HSE06 predicts that CuCdAl$_3$Sb$_2$Te$_3$ in Imm2, no. 44 has a calculated band gap E$_g$ of 0.97 eV.
r2SCAN gives PtGa in P6/mmm, no. 191 a cell volume per atom of 17.6 A^3/atom.
r2SCAN+rVV10 predicts that AgMg$_2$ScS$_4$ in I4/mmm, no. 139 has a magnetization M of 0.00 μ_B/atom.
r2SCAN gives Fe2Ni in I4/mmm a ρ of 8.24 g/cm³, an energy above the lowest-energy combination of other phases of 26 meV/atom, a cohesive energy per atom of 4.71 eV/atom and a DOS at E$_F$ of 0.66 per eV per atom.
r2SCAN predicts that the (100) PtGaIrTeS$_2$ surface in P2$_1$, no. 4 has a surface energy of 0.68 J/m².
r2SCAN gives La$_3$RhO in Pnma, no. 62 (spin-orbit: if heavy) a r2SCAN square-wire resistivity ρ (w = 8 nm, T = 300 K, any SOC correction included) of 319.9 μΩ-cm.
r2SCAN predicts that Tl11Nb3O12(TeO3) in R3 has a calculated E$_P$ at the smallest direct gap of 0.07 eV.
Boltzmann equation in PET-MAD, on a structure that the potential relaxed and DFT didn't predicts that lead(II) telluride in P6$_3$/mmc, no. 194 (temperature: 300) has an average phonon linewidth as a percentage of frequency at room temperature from a BTE calculation with a machine learning potential (MLP) of 12.28 %.
r2SCAN+DMFT at 600 K with no U on the anions gives HfTi$_3$N$_5$ in Cmcm, no. 63 (double counting: following, bands: r2scan, kelvin: 600, wavelength: 5000) a paramagnetic gap from the DMFT optics calculation of 0.0 eV, a R(5000 nm) from DMFT of 84 %, a DMFT solar absorptance of a flat surface of 67 % and a DMFT-calculated visible light transmission (VLT) through a 10 nm metal layer of 63 %.
Boltzmann equation in r2SCAN+rVV10 predicts that Cs$_2$Hg$_2$ZnTe$_4$ in Ibam, no. 72 (temperature: 300) has a mean relative spectral width of the phonon modes at room temperature from Boltzmann transport theory at the r²SCAN level of 26.07 %.
r2SCAN+rVV10 predicts that CsAu2 in Pmma has a ρ of 8.66 g/cm³, an energy above the lowest-energy combination of other phases of 70 meV/atom, a cohesive energy per atom of 2.99 eV/atom and a DOS at E$_F$ of 0.22 per eV per atom.
r2SCAN gives BaNb4O6 in P4/mmm a ρ of 6.96 g/cm³, an energy above the lowest-energy combination of other phases of -3 meV/atom, a cohesive energy per atom of 6.74 eV/atom and a DOS at E$_F$ of 0.21 per eV per atom.